First-principles data

Task: estimate the r²SCAN result for a Zn atom (neighbours O at 1.94, 1.99 and 2.01 Å; H at 1.69 Å; nearest metal Zn at 2.88 Å; 1.69 Å from the defect) at interstitial H (charge -1; as H on metal; nearest metals Zn at 1.7 Å, Zn at 1.9 Å, In at 2.2 Å, Ga at 2.7 Å and Ga at 3.1 Å) in amorphous InGaZnO4 generated with a cooling rate of 3 K/ps (remark: not checked against measurements; a learned potential made the glass; usually not the lowest form at this charge; includes a lasting rearrangement of the glass; without the cell's charged background, about 0.2 eV higher per unit of positive charge; with the core hole its sign may differ).
Answer: initial-state Zn 1s binding-energy shift (relative to its element's mean in the defect-free film) 0.47 eV and initial-state Zn 1s binding-energy shift (relative to the same atom without the defect) 0.45 eV